According to r2SCAN with spin–orbit coupling, Ca2ZrF8 (space group I-42m, no. 121) has a r²SCAN energy gap with spin-orbit interaction of 7.31 eV. At the r2SCAN level, Pt4AlSi (space group P4/mmm, no. 123) shows a DOS(EF) of 0.14 per eV per atom. At the r2SCAN level, BiGaCr2S6 (space group P21/m, no. 11) shows a 44 component of the elastic stiffness tensor in Voigt notation of 38.4 GPa, a 55 component of the elastic stiffness tensor in Voigt notation of 18.5 GPa, a 66 component of the elastic stiffness tensor in Voigt notation of 30.8 GPa, a 15 component of the elastic stiffness tensor in Voigt notation of 2.4 GPa, a 25 component of the elastic stiffness tensor in Voigt notation of -1.4 GPa and a 35 component of the elastic stiffness tensor in Voigt notation of -6.4 GPa. At the r2SCAN+U level, Mg2NiIrO6 (space group P21/c, no. 14) shows a net magnetization of 0.10 μB per atom. At the r2SCAN level, BaSrCa (space group P3m1, no. 156) shows a nearest-neighbour Ba–Ba distance of 4.09 Å, a nearest-neighbour Ca–Ca distance of 4.09 Å and a nearest-neighbour Sr–Sr distance of 4.09 Å. According to r2SCAN, Ta2Pt9Zn (space group P4/mmm, no. 123) has an ε2^inter(3 eV) of 28 and an ε2^inter(5 eV) of 8.4. According to r2SCAN, NiFe(BO3)2 (space group R-3, no. 148) has a Curie point Tc of 164 K, a mean-field transition temperature TMF of 244 K, a ΘCW of 171 K and a spin-wave bandwidth of 146 meV. According to r2SCAN, Na2(IO3)(OH) (space group Pmn21) has a H 1s orbital occupancy per atom of 0.3, a H 1s-band center vs. VBM (occupied states) of -4.27 eV, an I 5p orbital occupancy per atom of 2.3, an I 5p-band center vs. VBM (occupied states) of -5.05 eV, an O 2p orbital occupancy per atom of 5.0 and an O 2p-band center vs. VBM (occupied states) of -2.11 eV. According to r2SCAN+rVV10, BaAuSe3 (space group P21/m) has an ε2^inter(0.5 eV) of 2.2, an ε2^inter(0.75 eV) of 1.1, an ε2^inter(1 eV) of 1.8, an ε2^inter(1.25 eV) of 3.1, an ε2^inter(1.5 eV) of 3.2 and an ε2^inter(2 eV) of 3.6. According to r2SCAN+rVV10, Hf4SnTe5 (space group C2/m) has a DOS at the Fermi level (SOC included) of 0.39 per eV per atom. According to r2SCAN, Y2V4Fe3C3 (space group C2/c, no. 15) has a net magnetization of 0.40 μB per atom. According to r2SCAN, HfTiCoRh (space group F-43m) has a mean atoms-in-molecules (AIM) charge on Hf of 1.52 e, a mean atoms-in-molecules (AIM) charge on Ti of 1.38 e, a mean atoms-in-molecules (AIM) charge on Co of -0.95 e and a mean atoms-in-molecules (AIM) charge on Rh of -1.95 e.